Relaxed structures from a DFT study of these cases:
- Fe on Ga's site with added H near the interface of Si3N4 on the polar faces of GaN
- Fe on Ga's site near the interface of Si3N4 on the polar faces of GaN

They can include metastable forms and reference structures, such as a clean host or a free molecule. Learned potentials proposed many of the starting structures, and made any amorphous part.

A periodic cell (FeGa74H21N146Si50, charge +4, net moment 1 μB), relaxed in r2SCAN:
292
Lattice="11.4786 0 0 -0.4415 11.4701 0 -0.2932 -0.2245 23.9293" pbc="T T T"
H 7.222 10.31 0.01
N 10.158 1.231 0.434
N 0.025 6.634 0.536
N 9.179 4.403 0.679
N 6.127 4.983 0.75
N 6.982 1.969 0.772
N 3.837 2.721 0.828
N 0.749 3.577 0.835
N 2.17 8.866 0.797
N 10.529 9.641 0.752
N 4.297 11.095 0.772
N 8.288 7.357 0.91
N 5.258 8.088 0.866
N 1.677 0.468 1.003
N 3.043 5.778 1.011
N 7.41 10.408 0.996
Ga 8.718 2.506 1.255
Ga 10.104 7.845 1.339
Ga 9.217 10.974 1.312
Ga 0.305 1.749 1.397
Ga 5.706 3.179 1.416
Ga 10.928 4.888 1.426
Ga 4.837 6.287 1.423
Ga 1.706 7.088 1.393
Ga 0.81 10.119 1.384
Ga 6.541 0.281 1.452
Ga 3.465 0.925 1.488
Ga 2.546 3.998 1.499
Ga 7.851 5.563 1.458
Ga 3.922 9.345 1.49
Ga 6.999 8.625 1.553
N 0.354 1.742 3.335
N 8.791 2.505 3.26
N 10.961 4.833 3.336
N 1.692 7.09 3.336
N 10.104 7.851 3.293
N 0.815 10.139 3.326
N 9.215 10.94 3.282
N 6.527 0.201 3.393
N 3.464 0.952 3.404
N 5.648 3.261 3.362
N 2.565 4.011 3.406
N 7.866 5.551 3.37
N 4.795 6.314 3.36
N 6.993 8.612 3.449
N 3.904 9.367 3.398
Ga 1.677 0.457 4.018
Ga 10.072 1.233 4
Ga 7.01 1.996 3.973
Ga 3.908 2.741 4.049
Ga 0.787 3.52 4.019
Ga 9.199 4.267 3.989
Ga 6.102 5.026 4.025
Ga 3.019 5.811 4.016
Ga -0.07 6.602 4.02
Ga 8.343 7.337 4.015
Ga 2.128 8.873 4.024
Ga 10.515 9.65 3.971
Ga 7.448 10.427 4.007
Ga 5.226 8.091 4.059
Ga 4.35 11.154 4.067
N 10.092 1.224 5.949
N 7.003 1.988 5.93
N 9.211 4.274 5.929
N 8.338 7.344 5.946
N 10.529 9.647 5.918
N 7.449 10.413 5.949
N 1.684 0.456 5.962
N 3.896 2.742 5.98
N 0.807 3.509 5.954
N 6.107 5.035 5.954
N 3.017 5.804 5.952
N -0.065 6.582 5.952
N 5.219 8.091 5.981
N 2.123 8.875 5.956
N 4.337 11.159 5.996
Ga 6.559 0.207 6.603
Ga 3.444 0.962 6.634
Ga 0.373 1.73 6.634
Ga 8.76 2.492 6.591
Ga 5.673 3.244 6.599
Ga 2.572 4.021 6.615
Ga 10.972 4.79 6.594
Ga 7.881 5.554 6.564
Ga 4.783 6.3 6.611
Ga 1.706 7.087 6.601
Ga 10.097 7.875 6.59
Ga 7.001 8.623 6.574
Ga 3.89 9.369 6.615
Ga 0.802 10.148 6.625
Ga 9.211 10.909 6.602
N 8.76 2.493 8.537
N 5.666 3.235 8.546
N 10.992 4.788 8.541
N 7.877 5.562 8.497
N 1.718 7.085 8.537
N 10.107 7.897 8.531
N 6.994 8.623 8.513
N 3.89 9.352 8.549
N 6.545 0.191 8.559
N 3.442 0.964 8.582
N 0.389 1.724 8.599
N 2.576 4.016 8.566
N 4.785 6.286 8.551
N 0.82 10.146 8.588
N 9.212 10.908 8.557
Ga 9.203 4.299 9.126
Ga -0.054 6.599 9.136
Ga 8.331 7.353 9.115
Ga 5.235 8.081 9.141
Ga 10.087 1.224 9.2
Ga 6.996 1.974 9.184
Ga 3.899 2.745 9.214
Ga 0.828 3.511 9.24
Ga 6.129 5.016 9.156
Ga 3.013 5.797 9.2
Ga 2.134 8.854 9.226
Ga 7.443 10.391 9.183
Ga 4.317 11.136 9.174
Ga 1.703 0.442 9.295
Fe 10.54 9.672 9.299
N 9.198 4.338 11.049
N 8.348 7.377 11.032
N 10.067 1.244 11.138
N 6.145 4.986 11.112
N -0.059 6.635 11.056
N 5.248 8.042 11.08
N 7.438 10.39 11.149
N 4.28 11.088 11.112
N 6.996 1.955 11.155
N 3.903 2.75 11.181
N 0.829 3.526 11.244
N 3.009 5.793 11.162
N 2.147 8.828 11.183
N 1.724 0.43 11.282
N 10.561 9.755 11.341
Ga 10.956 4.868 11.645
Ga 6.486 0.146 11.695
Ga 8.776 2.563 11.694
Ga 7.879 5.624 11.705
Ga 4.806 6.25 11.697
Ga 10.093 7.9 11.721
Ga 7.004 8.588 11.696
Ga 3.934 9.278 11.741
Ga 5.682 3.217 11.755
Ga 1.673 7.05 11.806
Ga 3.502 0.952 11.859
Ga 0.348 1.709 11.861
Ga 2.608 4.034 11.873
Ga 9.13 11.002 11.87
Ga 0.929 10.103 12.009
H 0.203 1.549 13.403
N 6.122 -0.028 13.533
H 3.837 1.136 13.45
N 8.931 2.948 13.552
N 10.783 5.193 13.582
N 8.074 5.777 13.632
N 5.002 6.097 13.611
N 10 7.801 13.624
N 6.983 8.283 13.594
N 1.424 7.077 13.749
N 4.059 8.67 13.748
N 2.998 4.251 13.84
N 9.037 -0.015 13.93
N 5.601 3.129 13.881
H -0.03 4.522 13.989
N 1.56 9.779 13.963
H 6.586 3.356 14.073
Si 9.14 4.566 14.083
Si 8.399 7.418 14.149
H 4.258 9.611 14.124
Si 5.498 7.62 14.197
Si -0.217 6.816 14.265
Si 4.645 4.639 14.389
Si 5.612 1.306 14.537
H 0.456 2.678 14.454
Si 2.391 8.317 14.475
H 9.339 10.956 14.471
Si 6.977 11.148 14.607
Si 8.841 1.701 14.7
N 0.545 3.416 15.162
Si 0.888 10.577 15.246
N 7.257 1.349 15.264
Si 2.139 3.944 15.322
N 1.522 0.791 15.484
N 10.666 10.636 15.675
N 3.331 2.773 15.849
N 9.194 4.332 15.755
N 4.659 0.479 15.887
N 10.096 1.837 15.908
N 5.699 7.634 15.909
N 8.475 7.852 15.858
N 6.589 10.16 15.923
N -0.379 6.784 16.018
N 4.749 4.824 16.113
Si 3.016 1.167 16.244
Si 10.597 3.462 16.183
N 2.815 8.026 16.179
Si -0.108 0.797 16.268
H 9.031 5.128 16.356
N 1.971 5.281 16.423
Si 7.044 8.576 16.44
Si 9.811 7.579 16.898
Si 4.391 7.921 16.908
N 1.285 10.017 16.892
Si 5.286 10.873 16.902
Si 4.565 3.338 16.987
H 6.435 2.046 17.063
Si 3.476 5.399 17.22
Si 0.494 5.758 17.165
Si -0.367 10.192 17.294
N 4.238 9.586 17.502
N 11.083 4.207 17.622
Si 2.503 9.162 17.604
N 5.694 2.328 17.713
H 6.821 6.034 17.841
N 2.593 1.355 17.899
N 10.306 8.908 17.943
N -0.134 0.312 17.999
N 9.413 6.435 18.102
N 4.084 6.699 18.116
N 6.858 0.111 18.168
H 1.962 0.644 18.248
N 3.504 3.984 18.189
N 7.08 8.756 18.154
H 8.764 2.137 18.626
N 0.614 6.744 18.599
Si 7.94 5.981 18.794
Si 2.674 2.71 18.936
Si 7.376 10.351 18.878
N 9.649 2.199 19.125
Si 10.076 3.876 19.062
Si 5.919 1.25 19.154
N 8.372 4.42 19.345
N 2.124 8.841 19.337
Si 10.364 0.676 19.409
Si 10.581 6.499 19.384
N 8.983 10.663 19.501
Si 10.113 9.294 19.637
Si 6.513 8.122 19.72
Si 4.293 6.279 19.839
Si 1.619 7.26 19.937
N 4.984 -0.09 19.953
N 1.323 3.016 19.99
N 3.832 2.278 20.102
N 10.952 4.965 20.094
N 5.439 4.895 20.162
N 2.581 5.852 20.28
N 7.518 6.862 20.25
N 9.903 7.764 20.328
N 4.908 7.916 20.287
N 6.65 9.749 20.321
N 6.402 2.465 20.357
Si 7.13 4.022 20.432
N 2.143 0.308 20.495
Si 1.15 4.649 20.62
N -0.023 9.87 20.602
Si 1.724 10.052 20.577
Si 4.899 3.36 20.745
Si 3.776 0.721 20.785
Si 4.791 9.718 20.81
N 10.987 0.921 21.132
Si 1.125 1.574 21.051
H -0.39 10.678 21.123
Si 8.697 7.366 21.488
H 0.174 8.23 21.527
N 0.698 7.354 21.556
N 3.138 9.866 21.682
Si 7.271 10.092 21.917
N 8.361 0.285 22.148
N 7.362 4.29 22.171
N 0.813 4.822 22.347
N 8.216 8.744 22.333
N 4.499 3.639 22.404
N 9.552 6.014 22.364
N 5.537 10.136 22.41
H 7.562 0.817 22.518
N 4.072 0.928 22.466
Si 9.798 1.255 22.482
N 10.124 3.032 22.515
N 1.651 2.241 22.572
H 5.484 6.115 22.554
Si -0.165 6.226 22.643
Si 8.966 4.39 22.835
Si 5.791 4.718 22.926
Si 3.433 2.393 23.034
Si 0.365 3.338 23.037
Si 4.061 10.818 22.95
H 1.934 8.627 23.704
H 10.14 9.387 23.661
H 7.936 7.291 23.829
H 5.017 7.927 23.776

A periodic cell (FeGa74H21N146Si50, charge +4, net moment 1 μB), relaxed in r2SCAN:
292
Lattice="11.4786 0 0 -0.4415 11.4701 0 -0.2932 -0.2245 23.9293" pbc="T T T"
H 7.204 10.313 0.01
N 10.157 1.235 0.436
N 0.025 6.635 0.537
N 9.18 4.406 0.682
N 10.526 9.642 0.748
N 6.982 1.972 0.787
N 3.836 2.723 0.831
N 0.749 3.579 0.835
N 6.126 4.987 0.752
N 2.17 8.867 0.793
N 4.298 11.098 0.774
N 8.284 7.358 0.907
N 5.255 8.09 0.868
N 1.676 0.472 1.005
N 3.042 5.779 1.013
N 7.405 10.41 0.995
Ga 8.721 2.508 1.246
Ga 10.103 7.842 1.323
Ga 9.211 10.978 1.296
Ga 6.537 0.282 1.448
Ga 0.302 1.753 1.392
Ga 5.703 3.184 1.41
Ga 10.928 4.891 1.419
Ga 4.836 6.287 1.415
Ga 1.705 7.088 1.385
Ga 0.81 10.12 1.368
Ga 3.467 0.927 1.481
Ga 2.544 3.999 1.494
Ga 7.85 5.563 1.452
Ga 6.997 8.627 1.547
Ga 3.921 9.349 1.484
N 0.351 1.738 3.339
N 8.792 2.501 3.264
N 10.96 4.83 3.336
N 1.691 7.089 3.336
N 10.1 7.846 3.286
N 0.813 10.137 3.318
N 9.21 10.938 3.277
N 6.526 0.197 3.398
N 3.462 0.949 3.405
N 5.645 3.259 3.364
N 2.562 4.008 3.407
N 7.865 5.547 3.37
N 4.793 6.312 3.359
N 3.9 9.366 3.398
N 6.99 8.611 3.45
Ga 10.512 9.648 3.941
Ga 1.675 0.452 4.01
Ga 10.07 1.227 3.996
Ga 7.008 1.994 3.965
Ga 3.906 2.738 4.045
Ga 0.786 3.517 4.014
Ga 9.198 4.263 3.982
Ga 6.099 5.023 4.019
Ga 3.018 5.808 4.008
Ga -0.07 6.598 4.006
Ga 8.339 7.333 4.002
Ga 2.123 8.871 4.016
Ga 7.448 10.425 4.002
Ga 5.221 8.089 4.052
Ga 4.348 11.152 4.063
N 7.003 1.981 5.93
N 9.209 4.264 5.93
N 3.015 5.799 5.949
N -0.067 6.577 5.948
N 8.332 7.337 5.942
N 10.525 9.64 5.893
N 1.678 0.443 5.967
N 10.09 1.206 5.961
N 3.893 2.733 5.982
N 0.804 3.502 5.955
N 6.104 5.029 5.954
N 5.212 8.088 5.98
N 2.114 8.873 5.958
N 7.455 10.407 5.959
N 4.339 11.153 5.998
Ga 10.094 7.872 6.545
Ga 6.56 0.203 6.6
Ga 3.442 0.953 6.63
Ga 0.373 1.725 6.632
Ga 8.758 2.481 6.588
Ga 5.671 3.237 6.596
Ga 2.571 4.014 6.612
Ga 10.97 4.784 6.586
Ga 7.879 5.544 6.554
Ga 4.78 6.293 6.606
Ga 1.707 7.08 6.593
Ga 6.992 8.617 6.567
Ga 3.884 9.366 6.609
Ga 0.783 10.135 6.607
Ga 9.222 10.887 6.59
N 8.77 2.464 8.539
N 5.666 3.224 8.545
N 10.987 4.8 8.536
N 7.889 5.563 8.491
N 4.783 6.278 8.548
N 1.72 7.079 8.532
N 10.128 7.975 8.5
N 6.981 8.617 8.509
N 3.865 9.351 8.547
N 6.563 0.177 8.561
N 3.426 0.936 8.581
N 0.389 1.721 8.599
N 2.574 4.006 8.564
N 0.719 10.096 8.605
N 9.277 10.825 8.599
Ga 9.206 4.287 9.129
Ga -0.04 6.598 9.139
Ga 8.313 7.354 9.115
Ga 5.217 8.071 9.145
Ga 10.106 1.216 9.223
Ga 6.996 1.967 9.195
Ga 3.894 2.732 9.22
Ga 0.83 3.514 9.25
Ga 6.128 5.009 9.161
Ga 3.016 5.783 9.208
Ga 2.127 8.831 9.248
Ga 7.434 10.365 9.209
Ga 4.319 11.127 9.186
Ga 1.684 0.435 9.31
Fe 10.522 9.622 9.308
N 9.199 4.34 11.045
N -0.061 6.644 11.047
N 8.35 7.383 11.019
N 10.064 1.246 11.146
N 6.146 4.984 11.111
N 5.243 8.041 11.075
N 4.28 11.086 11.115
N 6.996 1.957 11.156
N 3.901 2.746 11.178
N 0.827 3.529 11.245
N 3.005 5.791 11.162
N 2.144 8.83 11.188
N 7.434 10.391 11.16
N 1.715 0.427 11.269
N 10.56 9.79 11.28
Ga 6.478 0.153 11.717
Ga 8.772 2.571 11.704
Ga 10.955 4.873 11.655
Ga 7.879 5.625 11.713
Ga 4.803 6.248 11.707
Ga 10.09 7.907 11.713
Ga 6.996 8.585 11.704
Ga 5.677 3.213 11.768
Ga 1.674 7.049 11.822
Ga 3.936 9.279 11.762
Ga 3.492 0.949 11.874
Ga 0.349 1.712 11.87
Ga 2.611 4.031 11.896
Ga 9.115 11.019 11.902
Ga 0.941 10.113 12.031
H 3.714 1.098 13.445
H 0.217 1.532 13.406
N 6.127 -0.004 13.548
N 8.942 2.956 13.553
N 10.785 5.21 13.58
N 8.08 5.786 13.628
N 5.001 6.1 13.611
N 10.006 7.835 13.608
N 6.984 8.284 13.587
N 1.421 7.093 13.746
N 4.062 8.678 13.744
N 3.001 4.236 13.842
N 9.051 -0.015 13.928
N 5.604 3.125 13.888
H -0.026 4.544 13.999
N 1.56 9.791 13.958
H 6.588 3.365 14.075
Si 9.144 4.578 14.087
Si 8.406 7.43 14.146
H 4.264 9.614 14.13
Si 5.499 7.619 14.202
Si -0.218 6.84 14.263
Si 4.636 4.643 14.394
H 0.459 2.686 14.457
Si 2.393 8.323 14.49
H 9.352 10.962 14.483
Si 5.662 1.322 14.584
Si 6.987 11.155 14.616
Si 8.858 1.713 14.711
N 0.545 3.432 15.153
Si 0.898 10.593 15.249
N 7.29 1.357 15.291
Si 2.139 3.956 15.322
N 1.536 0.806 15.488
N 10.677 10.65 15.674
N 9.199 4.337 15.755
N 4.673 0.497 15.891
N 10.114 1.845 15.907
N 3.33 2.791 15.876
N 5.702 7.643 15.908
N 8.479 7.862 15.85
N 6.597 10.167 15.926
N -0.382 6.797 16.011
N 4.751 4.834 16.112
Si 3.035 1.173 16.249
Si 10.606 3.473 16.186
N 2.816 8.038 16.175
Si -0.093 0.807 16.277
H 9.029 5.126 16.366
N 1.968 5.291 16.416
Si 7.049 8.582 16.446
Si 9.81 7.589 16.9
Si 4.389 7.939 16.906
N 1.296 10.031 16.888
Si 5.288 10.872 16.917
Si 4.582 3.358 17.01
H 6.453 2.067 17.079
Si 3.468 5.412 17.218
Si 0.497 5.772 17.163
Si -0.356 10.196 17.295
N 4.253 9.593 17.518
N 11.088 4.217 17.623
Si 2.518 9.175 17.6
N 5.716 2.356 17.729
H 6.822 6.037 17.843
N 2.606 1.365 17.903
N 10.312 8.916 17.941
N -0.122 0.32 18.001
N 9.411 6.435 18.093
N 4.086 6.708 18.112
N 6.867 0.118 18.173
H 1.961 0.661 18.243
N 3.505 3.998 18.193
N 7.094 8.761 18.156
H 8.76 2.145 18.643
N 0.613 6.753 18.598
Si 7.94 5.99 18.798
Si 2.68 2.723 18.941
Si 7.385 10.355 18.879
N 9.657 2.206 19.121
Si 10.077 3.886 19.064
Si 5.935 1.262 19.164
N 8.374 4.427 19.348
N 2.124 8.851 19.334
Si 10.368 0.68 19.406
Si 10.575 6.515 19.38
N 8.991 10.669 19.501
Si 10.122 9.294 19.644
Si 6.516 8.122 19.722
Si 4.295 6.287 19.836
Si 1.62 7.272 19.939
N 4.994 -0.073 19.96
N 1.321 3.025 19.987
N 3.826 2.294 20.117
N 10.954 4.978 20.093
N 5.436 4.901 20.174
N 2.58 5.859 20.274
N 7.509 6.857 20.255
N 9.914 7.771 20.329
N 4.908 7.925 20.285
N 6.654 9.752 20.321
N 6.409 2.471 20.379
Si 7.128 4.034 20.434
N 2.151 0.319 20.494
Si 1.154 4.661 20.613
N -0.015 9.883 20.603
Si 1.727 10.062 20.572
Si 3.784 0.732 20.786
Si 4.905 3.365 20.752
Si 4.796 9.729 20.803
Si 1.13 1.583 21.046
N 10.991 0.932 21.132
H -0.379 10.694 21.117
Si 8.702 7.376 21.47
H 0.181 8.232 21.529
N 0.723 7.367 21.573
N 3.143 9.877 21.68
Si 7.276 10.091 21.916
N 8.366 0.289 22.145
N 7.364 4.304 22.177
N 0.816 4.827 22.345
N 8.222 8.747 22.336
N 4.501 3.647 22.414
N 9.557 6.021 22.365
N 5.543 10.139 22.414
H 7.558 0.833 22.471
N 4.074 0.934 22.474
Si 9.8 1.262 22.468
N 10.124 3.038 22.519
N 1.652 2.246 22.575
H 5.482 6.129 22.565
Si -0.159 6.235 22.629
Si 8.968 4.401 22.831
Si 5.792 4.729 22.921
Si 4.064 10.822 22.943
Si 3.435 2.4 23.032
Si 0.365 3.344 23.032
H 1.935 8.622 23.699
H 10.131 9.386 23.656
H 7.932 7.295 23.825
H 5.015 7.932 23.777

A periodic cell (FeGa74H21N146Si50, net moment 5 μB), relaxed in HSE06:
292
Lattice="11.4786 0 0 -0.4415 11.4701 0 -0.2932 -0.2245 23.9293" pbc="T T T"
H 7.244 10.301 0.022
N 10.163 1.233 0.444
N 0.031 6.631 0.537
N 9.185 4.407 0.682
N 6.995 1.967 0.815
N 3.841 2.715 0.836
N 0.764 3.568 0.832
N 6.133 4.982 0.761
N 2.167 8.859 0.835
N 10.539 9.637 0.789
N 4.305 11.089 0.775
N 1.687 0.434 0.858
N 3.057 5.778 0.882
N 8.306 7.359 0.927
N 5.266 8.08 0.899
N 7.418 10.404 1.009
Ga 8.741 2.501 1.252
Ga 10.136 7.841 1.349
Ga 9.232 10.974 1.318
Ga 6.531 0.272 1.449
Ga 0.405 1.683 1.359
Ga 5.692 3.175 1.408
Ga 10.953 4.876 1.412
Ga 4.755 6.262 1.417
Ga 1.782 7.031 1.365
Ga 0.842 10.184 1.393
Ga 3.378 0.903 1.452
Ga 2.584 4.084 1.465
Ga 7.847 5.563 1.455
Ga 3.918 9.34 1.493
Ga 7 8.616 1.561
N 0.355 1.744 3.336
N 8.798 2.507 3.27
N 10.968 4.833 3.334
N 10.107 7.846 3.311
N 9.22 10.94 3.298
N 6.533 0.196 3.402
N 3.477 0.949 3.404
N 5.654 3.262 3.369
N 2.57 4.001 3.408
N 7.876 5.55 3.377
N 4.817 6.318 3.387
N 1.692 7.091 3.351
N 3.91 9.365 3.412
N 0.815 10.124 3.365
N 7.003 8.613 3.464
Ga 1.683 0.453 3.983
Ga 10.092 1.239 3.99
Ga 7.013 1.997 3.956
Ga 3.902 2.734 4.028
Ga 0.803 3.511 3.997
Ga 9.212 4.269 3.981
Ga 6.104 5.03 4.02
Ga 3.025 5.807 3.979
Ga -0.051 6.601 4.014
Ga 8.351 7.334 4.015
Ga 2.123 8.862 4.021
Ga 10.53 9.647 3.975
Ga 7.456 10.428 4.006
Ga 5.23 8.084 4.058
Ga 4.344 11.158 4.057
N 7.008 1.987 5.93
N 9.216 4.275 5.933
N 3.023 5.805 5.946
N 10.527 9.646 5.934
N 1.688 0.458 5.958
N 10.094 1.225 5.954
N 3.902 2.742 5.979
N 0.809 3.511 5.953
N 6.116 5.032 5.962
N -0.064 6.581 5.96
N 8.341 7.343 5.955
N 5.227 8.096 5.992
N 2.131 8.874 5.969
N 7.453 10.414 5.958
N 4.343 11.159 6.001
Ga 6.56 0.209 6.599
Ga 3.446 0.965 6.622
Ga 0.38 1.732 6.621
Ga 8.763 2.493 6.585
Ga 5.674 3.243 6.591
Ga 2.578 4.024 6.598
Ga 10.98 4.788 6.59
Ga 7.884 5.553 6.564
Ga 4.784 6.299 6.599
Ga 1.713 7.084 6.592
Ga 10.102 7.873 6.595
Ga 7.004 8.625 6.577
Ga 3.894 9.371 6.613
Ga 0.81 10.151 6.613
Ga 9.215 10.913 6.605
N 8.759 2.499 8.538
N 5.668 3.237 8.543
N 10.994 4.788 8.543
N 7.878 5.564 8.502
N 4.789 6.288 8.547
N 1.718 7.088 8.535
N 10.107 7.892 8.54
N 6.997 8.627 8.521
N 6.547 0.195 8.562
N 3.446 0.967 8.578
N 0.39 1.728 8.595
N 2.579 4.02 8.557
N 3.894 9.355 8.553
N 0.822 10.149 8.583
N 9.209 10.915 8.564
Ga 9.206 4.302 9.129
Ga -0.052 6.598 9.138
Ga 8.333 7.352 9.121
Ga 5.236 8.081 9.142
Ga 10.088 1.23 9.195
Ga 6.994 1.979 9.188
Ga 3.898 2.751 9.215
Ga 0.836 3.514 9.239
Ga 6.128 5.016 9.158
Ga 3.015 5.8 9.2
Ga 2.135 8.857 9.223
Ga 7.442 10.397 9.191
Ga 4.319 11.141 9.178
Ga 1.707 0.443 9.283
Fe 10.544 9.675 9.299
N 8.347 7.378 11.037
N 10.063 1.246 11.135
N 9.201 4.341 11.053
N 6.144 4.984 11.109
N 3.007 5.805 11.146
N -0.059 6.637 11.059
N 5.248 8.045 11.079
N 4.282 11.091 11.115
N 6.994 1.963 11.156
N 3.898 2.759 11.171
N 0.831 3.531 11.236
N 2.146 8.835 11.181
N 7.432 10.396 11.162
N 1.72 0.429 11.262
N 10.559 9.755 11.348
Ga 6.478 0.158 11.718
Ga 8.774 2.566 11.698
Ga 10.963 4.869 11.652
Ga 7.874 5.623 11.716
Ga 4.8 6.25 11.708
Ga 10.093 7.9 11.736
Ga 7.001 8.586 11.706
Ga 3.933 9.279 11.749
Ga 0.354 1.713 11.845
Ga 5.668 3.218 11.775
Ga 1.675 7.054 11.817
Ga 3.493 0.964 11.859
Ga 2.606 4.054 11.922
Ga 9.129 11.006 11.876
Ga 0.932 10.109 12.02
H 3.748 1.115 13.444
H 0.211 1.52 13.388
N 6.11 0.012 13.553
N 8.948 2.949 13.55
N 10.8 5.195 13.587
N 8.086 5.768 13.632
N 5.018 6.09 13.604
N 9.993 7.808 13.632
N 6.983 8.27 13.596
N 1.397 7.131 13.741
N 4.059 8.671 13.743
N 2.95 4.275 13.801
N 9.027 0.001 13.943
N 5.577 3.127 13.873
H -0.013 4.531 14.009
N 1.573 9.814 13.966
H 6.547 3.381 14.092
Si 9.158 4.569 14.078
H 4.266 9.604 14.127
Si 8.399 7.408 14.152
Si 5.495 7.6 14.195
Si -0.22 6.832 14.266
Si 4.553 4.64 14.361
H 0.458 2.653 14.465
Si 2.384 8.335 14.484
H 9.324 10.975 14.49
Si 5.608 1.336 14.586
Si 6.961 11.182 14.626
Si 8.842 1.717 14.716
N 0.559 3.396 15.158
N 7.262 1.376 15.29
Si 2.18 3.909 15.273
Si 0.902 10.595 15.259
N 1.527 0.802 15.512
N 9.211 4.322 15.744
N 10.678 10.646 15.679
N 3.37 2.74 15.848
N 4.662 0.465 15.905
N 10.108 1.835 15.909
N 5.694 7.645 15.905
N 8.467 7.851 15.858
N 6.59 10.173 15.927
N -0.391 6.782 16.015
N 4.702 4.829 16.091
Si 10.62 3.458 16.172
N 2.806 8.038 16.172
Si -0.093 0.803 16.283
Si 3.026 1.178 16.281
H 9.049 5.107 16.358
N 1.95 5.252 16.405
Si 7.037 8.585 16.438
Si 9.806 7.579 16.898
Si 4.378 7.926 16.901
N 1.291 10.024 16.898
Si 5.274 10.864 16.919
Si 4.534 3.338 16.985
H 6.412 2.047 17.066
Si 3.444 5.392 17.206
Si 0.493 5.748 17.155
Si -0.361 10.195 17.299
N 4.247 9.575 17.522
N 11.07 4.211 17.614
Si 2.514 9.161 17.599
N 5.687 2.35 17.719
H 6.813 6.05 17.844
N 2.592 1.355 17.926
N 10.303 8.911 17.936
N -0.141 0.312 18.004
N 9.403 6.429 18.091
N 4.064 6.697 18.102
N 6.845 0.118 18.174
N 3.5 4.002 18.205
N 7.085 8.767 18.152
H 2.045 0.615 18.337
N 0.605 6.746 18.587
H 8.739 2.143 18.688
Si 7.932 5.99 18.798
Si 2.679 2.726 18.94
Si 7.369 10.36 18.877
N 9.655 2.207 19.12
Si 10.066 3.889 19.051
Si 5.901 1.276 19.152
N 8.359 4.426 19.341
N 2.113 8.843 19.332
Si 10.369 0.683 19.42
Si 10.571 6.512 19.376
N 8.98 10.671 19.496
Si 10.11 9.296 19.636
Si 6.505 8.123 19.716
Si 4.279 6.275 19.822
Si 1.605 7.263 19.935
N 4.982 -0.072 19.953
N 1.308 3.029 19.969
N 3.826 2.286 20.116
N 10.935 4.976 20.076
N 5.429 4.901 20.177
N 7.5 6.858 20.248
N 2.567 5.859 20.269
N 9.898 7.773 20.317
N 4.898 7.923 20.268
N 6.643 9.751 20.315
N 6.403 2.478 20.363
Si 7.113 4.045 20.437
N 2.143 0.317 20.503
Si 1.13 4.657 20.612
N -0.023 9.888 20.583
Si 1.722 10.061 20.573
Si 3.777 0.726 20.8
Si 4.901 3.361 20.756
Si 4.786 9.738 20.799
N 10.995 0.933 21.137
Si 1.135 1.599 21.052
H -0.38 10.7 21.1
N 0.697 7.36 21.547
Si 8.694 7.37 21.468
H 0.152 8.219 21.496
N 3.144 9.886 21.666
Si 7.266 10.089 21.913
N 8.374 0.276 22.151
N 7.366 4.3 22.174
N 0.776 4.827 22.32
N 8.202 8.739 22.321
N 4.52 3.628 22.413
N 9.546 6.024 22.359
N 5.534 10.145 22.398
H 7.571 0.819 22.484
N 4.076 0.935 22.474
Si 9.811 1.255 22.504
N 1.678 2.3 22.537
N 10.124 3.03 22.524
H 5.489 6.114 22.562
Si -0.167 6.232 22.641
Si 8.972 4.394 22.837
Si 5.788 4.717 22.939
Si 3.429 2.402 23.044
Si 0.381 3.35 23.04
Si 4.057 10.826 22.954
H 1.93 8.636 23.745
H 10.176 9.397 23.7
H 7.963 7.293 23.848
H 5.013 7.908 23.811
